r2SCAN+rVV10//rev-vdW-DF2 run on the reaction SiN(C(CH3)(NCH3))(CH3)* → Me-amd* + Si* on Ni-terminated δ-Ni2Si(100) (axes b < a < c), Me-amd: N,N'-dimethylacetamidinate (remark: not checked against measurements; the surface itself rearranges) finished: reaction energy E_rxn, non-interacting separate adsorbates = 0.18 eV
ωB97M-V/SMD//B3LYP-D4 run on aqueous oxidation of the Si-Si bond of Si(SiH3)(OH)2-SiH3 (a cluster model of silicon) by H2O2 with H3O⁺, 3 extra explicit H2O, preassociated etchant at 1 mol/L, multistep oxidation (remark: this method missed its lab check) finished: gas-phase electronic contribution to the activation free energy at 25 °C = -22.2 kJ/mol, ΔΔG‡_solv (continuum model, 25 °C) = 54.4 kJ/mol, zero-point energy contribution to the Gibbs free energy of activation at 25 °C = 3.0 kJ/mol, thermal correction to ΔH‡ at 25 °C (ZPE not included) = -1.6 kJ/mol, entropy term (-TΔS) of the free energy barrier at 25 °C = 57.0 kJ/mol
ωB97X-D3(BJ) run on gaseous AlMe2(tBu)⁻, doublet, anion of: (tert-butyl)dimethylaluminium (remark: the ion is at best metastable) finished: net Hirshfeld charge on the Al atom = 0.11 e, Hirshfeld charge per methyl ligand = -0.34 e, Hirshfeld charge on the tert-butyl group = -0.42 e, Hirshfeld Nα − Nβ for the Al atom = 0.72, spin population (Hirshfeld) of each Me ligand = 0.08, Hirshfeld spin population on the tert-butyl ligand = 0.12
HISS run on F_O in a-InGaZnO4 (remark: a learned potential made the glass; not checked against measurements) finished: O vacancy filling energy standard deviation across sites (½F2 as the source, initial charge 0, final charge +1, Fermi energy at the CBM) = 0.45 eV, O vacancy filling energy standard deviation across sites (½F2 as the source, initial charge +2, final charge +1, Fermi energy at the CBM) = 0.51 eV
rev-vdW-DF2//r2SCAN+rVV10 run on Ga2O3(010) (β phase, bare surface), reaction Ga* + B(CH3)3(g) → [1 B in Ga's place]* + Ga(CH3)3(g) at a top Ga atom (originally bonded to 3 O), 1.37 nm² surface cell (remark: not checked against measurements; the surface is metastable, as it has a lower form) finished: reaction energy of the conversion = -1.07 eV
ωB97M-V//ωB97X-D3(BJ) run on dissociative (e,2e) ionization of gas-phase Se(NH2) to NH2⁺ and neutral Se (remark: not checked against measurements) finished: thermodynamic threshold energy at 0 K = 13.86 eV
PBE0-D3(BJ) run on gaseous SeCl(OEt) finished: permanent electric dipole moment = 2.05 D, highest occupied molecular orbital (HOMO) energy = -6.63 eV, calculated H-L gap = 4.68 eV, ZPE = 188.3 kJ/mol, S°_298 = 360 J/(mol K), wavenumber of the strongest IR-active mode in the harmonic approximation = 1068 cm^-1
transition-state theory on rev-vdW-DF2//r2SCAN+rVV10 run on bare W(110), MoF6 adsorbed on a full inhibitor layer of aniline (bound by aniline → C6H6N* + ½ H2; 2.0 per nm²), 1.48 nm² cell (remark: not checked against measurements; with estimated vibrations) finished: Arrhenius activation energy Ea,des for desorption of the intact molecule, T = 400 °C = 3.53 eV, log10 of the molecular desorption rate constant in s⁻¹ at 250 °C = -17.5, log10 of the molecular desorption rate constant in s⁻¹ at 400 °C = -9.9, log10 of the molecular desorption rate constant in s⁻¹ at 550 °C = -5.1
ωB97M-V without VV10//ωB97X-D3(BJ) run on gaseous PtF6, name: platinum hexafluoride finished: net dipole moment = 0.00 D
optB86b-vdW run on bilayer van der Waals heterostructure of PtS2 on GaS with parallel AbbA CaB stacking, stacking written from the bottom layer up, anion sites capitalized, lattice mismatch fully accommodated by strain (remark: not checked against measurements) finished: valence band edge Ev relative to the vacuum above the top surface = -6.171 eV, CB edge position vs. top vacuum level = -4.748 eV
B3LYP-D4/C-PCM with no outer waters run on [Ga(C2HO4)(H2O)5]2+ in water, octahedral, singlet, ligand bound by 1 carboxyl O, protonated at carboxyl O; ligand, in any protonation state: oxalate finished: Ga–O coordination distance for the bound carboxyl group = 1.949 angstrom, shortest Ga–O(water) distance = 1.990 angstrom, longest Ga–OH2 bond length = 2.020 angstrom
DFT (r2SCAN) run on W at the Σ5 (310)[001] symmetric tilt grain boundary in bcc Mo, 1.27 solute atoms per nm² (remark: this method missed its lab check; the solute's site lies off the boundary plane) finished: solute segregation energy from its most stable site in bulk Mo to the most favourable segregation site (negative for exothermic segregation) = 0.02 eV
ωB97X-D3(BJ) run on gaseous MoH(N(CH3)2)3 finished: net dipole moment = 2.11 D
rev-vdW-DF2 run on the reaction Al(CH3CH(CH2)CH3)2* → Al(CH3CH(CH2)CH3)* + CH3CH(CH2)CH3* on Al-terminated RuAl(100) finished: Al-C bond length in the transition state (breaking bond) = 3.29 angstrom, imaginary frequency of the transition state (magnitude, rigid slab) = 31 cm^-1, transition-state net Bader charge of the adsorbate = -1.13 e, ΔZPE‡ (forward) = -0.04 eV
LAK with a full core hole on r2SCAN geometries run on amorphous In-Ga-Zn oxide (In:Ga:Zn = 1:1:2), O atom (neighbours Zn at 1.94 Å (which has 4 O), In at 2.13 Å (5 O), In at 2.27 Å (4 O), In at 2.38 Å (5 O); 3.78 Å from the defect) at an O vacancy (charge 0; the missing O was bonded to 2 In and 1 Ga; nearest metals In at 2.0 Å, In at 2.4 Å, Ga at 2.6 Å, Zn at 3.1 Å and In at 3.8 Å), 1 eV broadening, energy scale calibrated to ZnO's measured peak (remark: such values missed their lab check; a learned potential made the glass) finished: X-ray absorption onset E_onset at the O K edge (0.25 Mb criterion) = 531.11 eV, O K-edge XAS centroid (528–548 eV) = 538.10 eV, E_peak (O K-edge XAS, peak 1 of 3) = 532.6 eV, O K-edge absorption peak energy (2nd of 3 peaks) = 534.3 eV, E_peak (O K-edge absorption, peak 3 of 3) = 537.5 eV
r2SCAN+rVV10//rev-vdW-DF2 run on atomic I on Ir(111) (remark: the same calculation in rev-vdW-DF2 missed its lab check on binding energies) finished: harmonic ΔG_ads at 200 °C, 10 Pa = -2.33 eV, harmonic ΔG_ads at 300 °C, 10 Pa = -2.12 eV, harmonic ΔG_ads at 400 °C, 10 Pa = -1.92 eV
r2SCAN+rVV10 run on (101) surface of α-cristobalite SiO2 with a single-silanol density of 4.9 nm⁻², etch step (*O)2HfF2 + HF(g) + H2O(g) → (*O)HfF3 + *OH + H2O(g) (HF breaking the Hf-O back bond, with H2O as the proton's relay; once the site has reacted with 1 HF; Hf in place of the reacting Si atom; the site also has a dative bond to *OH), 1.63 nm² surface cell (remark: this method missed its lab check on barriers; a lower path may exist; the saddle may be that of another motion) finished: activation barrier (from an intermediate) = 0.56 eV, transition-state energy relative to the separated reactants = -1.19 eV, Ea,rev (from an intermediate) = 0.21 eV, overall energy barrier (largest increase from any state to a subsequent one, including desorption) = 1.10 eV
r2SCAN + harmonic transition-state theory run on N dangling bond bonded to three Ga, close to the interface of SiO2 on polar Al0.25Ga0.75N faces, 1.0 Å into the Al0.25Ga0.75N from interface 2, the N face, (000-1), of Al0.25Ga0.75N against SiO2, total charge 0, reaction: N• + H2 → N-H + H (remark: one path at one site in one model; only H's modes are counted; no tunnelling; not checked against measurements) finished: H/D KIE for the forward step at 125 °C = 3.1, H/D KIE for the forward step at 400 °C = 2.3, deuterium kinetic isotope effect (kH/kD) for the backward reaction at 125 °C = 2.2, deuterium kinetic isotope effect (kH/kD) for the backward reaction at 400 °C = 1.8
ωB97M-V/SMD//B3LYP-D4 run on ethylenediamine-assisted hydrolysis of the Si–Si bond in the silicon cluster model Si(OH)3-SiH3 in aqueous solution, explicit solvation by 3 further H2O, 1 mol dm⁻³ etchant, by an associative mechanism (remark: this method missed its lab check; the change with temperature is unreliable) finished: Gibbs free energy barrier at 80 °C (largest rise from the reactants or any preceding minimum) = 60.6 kJ/mol, log10 of the Eyring rate constant per bond (s⁻¹) at 80 °C and 1 M etchant = 3.9
DFT (r2SCAN) run on Σ3 (111)[1-10] symmetric tilt grain boundary (coherent twin) in fcc Rh (remark: this method missed its lab check) finished: grain boundary energy (γgb) = 0.133 J m-2, areal excess volume = 0.00 angstrom
ωB97M-V//ωB97X-D3(BJ) run on gas-phase dissociative ionization e⁻ + Ta(NtBu)F2 → Ta(NtBu)F + F⁺ + 2 e⁻ (remark: not checked against measurements; spin-contaminated) finished: thermodynamic threshold energy at 0 K = 24.00 eV
PBE0-D3(BJ)//ωB97X-D3(BJ) run on electron-impact ion-pair formation of Ba⁺ and F⁻ from gas-phase BaF (remark: not checked against measurements) finished: thermodynamic threshold energy at 0 K = 7.91 eV
transition-state theory on r2SCAN+rVV10 run on amorphous WO3 with 4.1 OH/nm² (model of the native oxide on W), reaction OH* + BuSH → SBu* + H2O (BuSH = butanethiol), at a gas pressure of 10 Pa, in a 1.46 nm² simulation cell (remark: this method missed its lab check on sticking probabilities; an upper limit; from a constrained structure, not a true saddle; one patch of a glass that a learned potential made; with estimated vibrations) finished: log10 of the net rate per site in s⁻¹ at 150 °C, ignoring competing reactions = -7.1, log10 of the net rate per site in s⁻¹ at 250 °C, ignoring competing reactions = -5.8, log10 of the net rate per site in s⁻¹ at 350 °C, ignoring competing reactions = -4.9, log10 of the net rate per site in s⁻¹ at 450 °C, ignoring competing reactions = -4.2
DFT (r2SCAN) run on amorphous ternary oxide containing indium and zinc in a mole ratio of 1 to 1, In atom (bonded to 5 O; to 6 O without the defect; 2.58 Å from the defect) at interstitial H (charge -1; as a hydroxyl; nearest metals In at 2.6 Å, Zn at 2.6 Å, In at 2.6 Å, Zn at 2.7 Å and In at 2.9 Å) (remark: not checked against measurements; a learned potential made the glass; it may ionize in a larger cell; metals trap two of the electrons, and in HSE06 such forms are almost never as stable as charge +1; without the cell's charged background, about 0.2 eV higher per unit of positive charge; with the core hole its sign may differ) finished: initial-state ΔBE(In 1s) vs. the In mean in the defect-free film = 0.38 eV, In 1s binding energy shift in the initial-state approximation, relative to the same atom without the defect = 0.16 eV
LC-ωPBE-D3(BJ)/SMD//B3LYP-D4 run on the aqueous reaction H2O2 + Si(OH)2(SiH3)2 → Si(OH)2(OOH)(SiH3) + SiH4, undissociated molecules at 1 mol/L in pure water, no explicit solvent (remark: checked against only a few measurements) finished: Gibbs free energy of reaction at 25 °C = -87.5 kJ/mol
PBE0-D3(BJ) run on gaseous SnCl4(NH3) finished: Sn-Cl internuclear separation (center-ligand) = 2.331 angstrom, Sn-N internuclear separation (center-ligand) = 2.340 angstrom, q(Sn) of the central atom, IAO = 1.31 e, QTAIM charge on the central Sn = 2.13 e
PBE0-D3(BJ)//ωB97X-D3(BJ) run on gaseous Cr(acac)⁻, septet, anion of: (acetylacetonato)chromium (remark: the triplet is spin-contaminated, so the true gap may differ much) finished: electronic energy of the triplet relative to the septet = 0.27 eV
optB88-vdW//r2SCAN+rVV10 run on TiN(111), with a full layer of F in the places of the next N, reaction F* + SiMe3(NMe2) → NMe2* + SiMe3F (SiMe3(NMe2) = (dimethylamino)trimethylsilane), 0.93 nm² cell (remark: not checked against measurements) finished: reaction energy between isolated reactants and isolated products = 0.72 eV
ωB97M-V/SMD//B3LYP-D4 with no outer waters run on solution-phase equilibrium C2H4NO2⁻ + [Cu(H2O)6]²⁺ ⇌ [Cu(C2H4NO2)(H2O)4]⁺ + 2 H2O (solvent: water), ligand, in any protonation state: glycinate (remark: this method missed its lab check; the method's mean absolute error on like measurements is 8.1 log units) finished: common logarithm of the equilibrium binding constant at 25 °C = 18.2, standard reaction Gibbs energy at 25 °C = -103.9 kJ/mol
ωB97X-D3(BJ) run on gaseous GaMe(Me-amd), name: (N,N'-dimethylacetamidinato)(methyl)gallium finished: center-to-ligand Ga-C separation = 1.994 angstrom, center-to-ligand Ga-N separation = 2.036 angstrom, ∠C–Ga–N = 113 deg, N-Ga-N bond angle = 65 deg
DFT (r2SCAN) run on amorphous In-Ga-Zn-O (In:Ga:Zn = 1:3:2), Ga atom (with a share of the trapped electrons; neighbours O at 1.85, 1.89 and 1.97 Å; nearest metal In at 2.64 Å; 1.71 Å from the defect) at an O vacancy (charge 0; the missing O was bonded to 3 In and 1 Ga; nearest metals Ga at 1.7 Å, In at 2.2 Å, In at 2.5 Å, In at 2.6 Å and Zn at 3.1 Å) (remark: a learned potential made the glass) finished: change in s-orbital occupation in the atomic sphere relative to the same atom in the defect-free structure = 0.10
RPBE//rev-vdW-DF2 run on the reaction Ni(CH3N(CH3)CH2C(CH3)O)(dmap)* → Ni(dmap)* + CH3N(CH3)CH2C(CH3)O* on Ni/Si-terminated NiSi(111), dmap: 1-dimethylamino-2-propoxide (remark: this method puts whole depositions too far uphill) finished: reaction energy E_rxn, non-interacting separate adsorbates = -2.09 eV